First-principles data

We ran optB88-vdW//rev-vdW-DF2 on the dissociation of adsorbed HF into adsorbed F and H on Ru(0001) with 3.9 preadsorbed CO per nm² (A = 1.02 nm²) (remark: the same calculation in rev-vdW-DF2 missed its lab check on clean surfaces' barriers; any barrier to entering the layer is left out) and found that its transition-state energy referenced to the vapour-phase reactant is 0.13 eV.
We ran rev-vdW-DF2 on the reaction Si2H6* → SiH3SiH2* + H* on Mo(110) precovered with 5.3 Cl per nm² (1.12 nm² cell) (remark: this method missed its lab check on clean surfaces' barriers) and found that its transition-state energy referenced to the vapour-phase reactant is -2.62 eV.
We ran r2SCAN+rVV10//rev-vdW-DF2 on the reaction Rh(cod)(Cp)* → Rh(cyclo[CCHCHCHCH])(cod)* + H* on Rh(111) precovered with 1.3 (Cp) per nm² (1.57 nm² cell, cod: 1,5-cyclooctadiene) (remark: the same calculation in rev-vdW-DF2 missed its lab check on clean surfaces' barriers; any barrier to entering the layer is left out; the slab's lower magnetic state isn't used) and found that its transition-state energy referenced to the vapour-phase reactant is -1.22 eV.
We ran r2SCAN+rVV10//rev-vdW-DF2 on the reaction Ir(EtCp)(cod)* → Ir(cyclo[CCH2CH2CHCHCH2CH2CH])(EtCp)* + H* on Ir(111) precovered with 7.4 O per nm² (1.61 nm² cell, cod: 1,5-cyclooctadiene) (remark: the same calculation in rev-vdW-DF2 missed its lab check on clean surfaces' barriers; any barrier to entering the layer is left out) and found that its transition-state energy referenced to the vapour-phase reactant is -0.55 eV.